Calculated properties

When an O atom (bonded to 2 Ga and 1 Zn; 3.49 Å from the defect) at interstitial H (charge -1; as H on metal; nearest metals Zn at 1.7 Å, Zn at 1.8 Å, Zn at 2.9 Å, In at 3.0 Å and Ga at 3.6 Å) in a-InGaZnO4 (low density, 5.24 g/cc) is calculated with HSE06 on r2SCAN geometries (remark: such values missed their lab check; a learned potential made the glass; usually not the lowest form at this charge; includes a lasting rearrangement of the glass), the quadrupole coupling C_Q of ¹⁷O is 5.23 MHz.

When an O atom (bonded to 4 Ga; to 3 Ga without the defect; 3.44 Å from the defect) at an O vacancy (charge 0; the missing O was bonded to 3 Ga; nearest metals Ga at 1.5 Å, Ga at 1.6 Å, Ga at 2.2 Å, Ga at 3.4 Å and Ga at 3.7 Å) in amorphous Ga-Zn oxide (Ga:Zn = 5:1) is calculated with r2SCAN (remark: such values missed their lab check; a learned potential made the glass), the quadrupole coupling C_Q of ¹⁷O is 1.91 MHz and the field-gradient asymmetry η is 0.60.

We ran r2SCAN on an O atom (bonded to 2 In and 2 Zn; 2.28 Å from the defect) at an O vacancy (charge +2; the missing O was bonded to 1 In, 1 Ga and 2 Zn; nearest metals Zn at 2.0 Å, Zn at 2.3 Å, In at 2.6 Å, Ga at 2.9 Å and Ga at 3.2 Å) in amorphous In-Ga-Zn oxide (In:Ga:Zn = 5:1:3) (remark: such values missed their lab check; a learned potential made the glass; includes a lasting rearrangement of the glass) and found that its quadrupole coupling C_Q of ¹⁷O is -1.56 MHz and its field-gradient asymmetry η is 0.25.

We ran r2SCAN on an O atom (bonded to 2 Ga and 1 Zn; 2.81 Å from the defect) at interstitial H (charge -1; as H on metal; nearest metals Ga at 1.5 Å, In at 2.3 Å, Zn at 2.5 Å, Zn at 2.5 Å and Zn at 3.1 Å) in amorphous phase of In-Ga-Zn-O with 1:1:4 cation stoichiometry (remark: such values missed their lab check; a learned potential made the glass; usually not the lowest form at this charge; includes a lasting rearrangement of the glass) and found that its quadrupole coupling C_Q of ¹⁷O is 4.93 MHz and its field-gradient asymmetry η is 0.44.

We ran r2SCAN on an O atom (bonded to 2 In and 1 Ga at 1.83 to 2.12 Å) in amorphous phase of In-Ga-Zn-O with 2:2:1 cation stoichiometry (defect-free, quenched sample 4) (remark: such values missed their lab check; a learned potential made the glass) and found that its quadrupole coupling C_Q of ¹⁷O is 6.05 MHz and its field-gradient asymmetry η is 0.37.

When an O atom (bonded to 1 In and 2 Ga at 1.82 to 2.14 Å) in amorphous phase of In-Ga-Zn-O with 1:4:1 cation stoichiometry (defect-free, quenched sample 1) is calculated with HSE06 on r2SCAN geometries (remark: such values missed their lab check; a learned potential made the glass), the quadrupole coupling C_Q of ¹⁷O is 5.82 MHz.

We ran r2SCAN on an O atom (bonded to 1 In, 1 Ga and 2 Zn at 1.84 to 2.21 Å) in amorphous In-Ga-Zn oxide (In:Ga:Zn = 5:1:6) (defect-free, quenched sample 2) (remark: such values missed their lab check; a learned potential made the glass) and found that its quadrupole coupling C_Q of ¹⁷O is -2.88 MHz and its field-gradient asymmetry η is 0.62.

When an O atom (bonded to 2 Ga and 1 Zn; 2.97 Å from the defect) at an O vacancy holding one H (charge +1; as H on metal; the missing O was bonded to 1 Ga and 2 Zn; nearest metals Ga at 1.9 Å, Zn at 2.0 Å, Zn at 2.6 Å, Zn at 2.8 Å and Zn at 2.9 Å) in amorphous GaZnO_x (Ga/Zn = 1/5) is calculated with r2SCAN (remark: such values missed their lab check; a learned potential made the glass; includes a lasting rearrangement of the glass), the quadrupole coupling C_Q of ¹⁷O is 4.89 MHz and the field-gradient asymmetry η is 0.52.

When an O atom (bonded to 1 In and 2 Ga; 3.21 Å from the defect) at an O vacancy (charge +2; the missing O was bonded to 1 In and 2 Ga; nearest metals Ga at 2.0 Å, In at 2.4 Å, Ga at 2.5 Å, Ga at 3.4 Å and Ga at 3.7 Å) in amorphous InGaO_x (In/Ga = 1/5) is calculated with HSE06 on r2SCAN geometries (remark: such values missed their lab check; a learned potential made the glass; the structure isn't a minimum in HSE06; includes a lasting rearrangement of the glass), the quadrupole coupling C_Q of ¹⁷O is 3.52 MHz.

We ran r2SCAN on an O atom (bonded to 1 In, 1 Ga and 1 Zn; to 2 In, 1 Ga and 1 Zn without the defect; 3.26 Å from the defect) at an O vacancy holding two H (charge 0; as two H on metals; the missing O was bonded to 4 In; nearest metals In at 2.1 Å, In at 2.2 Å, In at 2.6 Å, In at 2.6 Å and In at 3.3 Å) in amorphous phase of In-Ga-Zn-O with 4:2:3 cation stoichiometry (remark: such values missed their lab check; a learned potential made the glass) and found that its quadrupole coupling C_Q of ¹⁷O is 3.71 MHz and its field-gradient asymmetry η is 0.31.

When an O atom (bonded to 1 In and 2 Ga; 2.71 Å from the defect) at interstitial H (charge -1; as H on metal; nearest metals Ga at 1.8 Å, In at 1.8 Å, In at 2.9 Å, Ga at 3.0 Å and Ga at 3.3 Å) in amorphous InGaO_x (In/Ga = 2/1) is calculated with HSE06 on r2SCAN geometries (remark: such values missed their lab check; a learned potential made the glass; usually not the lowest form at this charge), the quadrupole coupling C_Q of ¹⁷O is 4.89 MHz.

When an O atom (bonded to 2 In, 1 Ga and 1 Zn; 3.89 Å from the defect) at interstitial H (charge -1; as H on metal; nearest metals Zn at 1.6 Å, In at 2.1 Å, Zn at 2.6 Å, Zn at 2.7 Å and Zn at 3.1 Å) in amorphous phase of In-Ga-Zn-O with 3:1:2 cation stoichiometry is calculated with HSE06 on r2SCAN geometries (remark: such values missed their lab check; a learned potential made the glass; usually not the lowest form at this charge; the sign means little, as η is near 1), the quadrupole coupling C_Q of ¹⁷O is 2.89 MHz.

When an O atom (bonded to 4 In; 3.28 Å from the defect) at an O vacancy (charge +2; the missing O was bonded to 3 In and 1 Zn; nearest metals In at 2.1 Å, Zn at 2.5 Å, In at 2.6 Å, In at 2.6 Å and In at 3.5 Å) in amorphous InZnO_x (In/Zn = 1/1) is calculated with LAK on r2SCAN geometries (remark: such values missed their lab check; a learned potential made the glass; includes a lasting rearrangement of the glass), the quadrupole coupling C_Q of ¹⁷O is -2.30 MHz.

When an O atom (bonded to 2 Ga and 2 Zn; 2.98 Å from the defect) at interstitial H (charge -1; as H on metal; nearest metals Ga at 1.6 Å, Ga at 2.1 Å, Ga at 2.9 Å, Zn at 3.1 Å and Zn at 3.2 Å) in amorphous GaZnO_x (Ga/Zn = 2/1) is calculated with r2SCAN (remark: such values missed their lab check; a learned potential made the glass; usually not the lowest form at this charge; includes a lasting rearrangement of the glass; the sign means little, as η is near 1), the quadrupole coupling C_Q of ¹⁷O is 4.26 MHz and the field-gradient asymmetry η is 0.92.

When an O atom (bonded to 2 In and 1 Ga; 3.55 Å from the defect) at an O vacancy holding one H (charge -1; as H on metal; the missing O was bonded to 2 In and 2 Zn; nearest metals Ga at 1.6 Å, In at 1.6 Å, Zn at 2.1 Å, Ga at 3.2 Å and Zn at 3.4 Å) in amorphous In-Ga-Zn oxide (In:Ga:Zn = 3:1:1) is calculated with HSE06 on r2SCAN geometries (remark: such values missed their lab check; a learned potential made the glass; it may ionize in a larger cell; metals trap two of the electrons, and in HSE06 such forms are almost never as stable as charge +1), the quadrupole coupling C_Q of ¹⁷O is 5.56 MHz.

When an O atom (bonded to 1 In, 1 Ga and 2 Zn; 3.34 Å from the defect) at an O vacancy (charge 0; the missing O was bonded to 1 In, 1 Ga and 1 Zn; nearest metals Ga at 1.4 Å, Zn at 1.6 Å, In at 2.4 Å, Ga at 3.1 Å and In at 3.4 Å) in amorphous phase of In-Ga-Zn-O with 1:3:2 cation stoichiometry is calculated with r2SCAN (remark: such values missed their lab check; a learned potential made the glass), the quadrupole coupling C_Q of ¹⁷O is -2.54 MHz and the field-gradient asymmetry η is 0.49.

When an O atom (bonded to 3 In; 2.71 Å from the defect) at an O vacancy holding one H (charge -1; as H on metal; the missing O was bonded to 2 In and 2 Zn; nearest metals Zn at 1.5 Å, Zn at 2.1 Å, In at 2.5 Å, In at 2.5 Å and In at 2.9 Å) in amorphous phase of In-Ga-Zn-O with 2:1:1 cation stoichiometry is calculated with r2SCAN (remark: such values missed their lab check; a learned potential made the glass; it may ionize in a larger cell; metals trap two of the electrons, and in HSE06 such forms are almost never as stable as charge +1; includes a lasting rearrangement of the glass), the quadrupole coupling C_Q of ¹⁷O is 5.14 MHz and the field-gradient asymmetry η is 0.70.

When an O atom (bonded to 1 Ga and 2 Zn; 3.24 Å from the defect) at interstitial H (charge +1; as a hydroxyl; nearest metals Zn at 2.5 Å, Zn at 2.5 Å, Zn at 2.5 Å, In at 2.6 Å and Zn at 3.1 Å) in amorphous phase of In-Ga-Zn-O with 1:3:6 cation stoichiometry is calculated with HSE06 on r2SCAN geometries (remark: such values missed their lab check; a learned potential made the glass), the quadrupole coupling C_Q of ¹⁷O is 5.37 MHz.

We ran r2SCAN on an O atom (bonded to 1 Ga and 2 Zn; 3.03 Å from the defect) at an O vacancy holding one H (charge +1; as H on metal; the missing O was bonded to 1 In, 1 Ga and 1 Zn; nearest metals Ga at 1.6 Å, In at 2.1 Å, Zn at 2.4 Å, Zn at 3.2 Å and Zn at 3.3 Å) in amorphous phase of In-Ga-Zn-O with 1:1:2 cation stoichiometry (remark: such values missed their lab check; a learned potential made the glass) and found that its quadrupole coupling C_Q of ¹⁷O is 4.59 MHz and its field-gradient asymmetry η is 0.75.

We ran r2SCAN on an O atom (bonded to 3 Zn at 1.89 to 1.94 Å) in amorphous In-Ga-Zn oxide (In:Ga:Zn = 1:2:1) (defect-free, quenched sample 3) (remark: such values missed their lab check; a learned potential made the glass) and found that its quadrupole coupling C_Q of ¹⁷O is 3.33 MHz and its field-gradient asymmetry η is 0.43.

When an O atom (bonded to 1 In, 1 Ga and 1 Zn at 1.81 to 2.38 Å) in amorphous phase of In-Ga-Zn-O with 3:2:1 cation stoichiometry (defect-free, quenched sample 2) is calculated with LAK on r2SCAN geometries (remark: such values missed their lab check; a learned potential made the glass), the quadrupole coupling C_Q of ¹⁷O is -3.37 MHz.

When an O atom (bonded to 3 In and 1 Ga; 3.53 Å from the defect) at an O vacancy holding one H (charge +1; as H on metal; the missing O was bonded to 1 In and 2 Ga; nearest metals Ga at 1.7 Å, In at 2.2 Å, Ga at 2.8 Å, In at 3.4 Å and Ga at 3.6 Å) in amorphous In-Ga oxide (In:Ga = 1:1) is calculated with HSE06 on r2SCAN geometries (remark: such values missed their lab check; a learned potential made the glass; includes a lasting rearrangement of the glass), the quadrupole coupling C_Q of ¹⁷O is -2.47 MHz.

When an O atom (bonded to 2 In and 1 Ga; 3.19 Å from the defect) at an O vacancy holding two H (charge +2; as one H on metal and a hydroxyl; the missing O was bonded to 2 In, 1 Ga and 1 Zn; nearest metals In at 1.6 Å, Ga at 2.4 Å, In at 2.5 Å, Zn at 2.8 Å and In at 3.7 Å) in amorphous phase of In-Ga-Zn-O with 4:1:1 cation stoichiometry is calculated with HSE06 on r2SCAN geometries (remark: such values missed their lab check; a learned potential made the glass), the quadrupole coupling C_Q of ¹⁷O is 5.31 MHz.

We ran LAK on r2SCAN geometries on an O atom (bonded to 4 In at 2.13 to 2.52 Å) in In2O3 (amorphous) (defect-free, quenched sample 4) (remark: such values missed their lab check; a learned potential made the glass) and found that its quadrupole coupling C_Q of ¹⁷O is -2.11 MHz.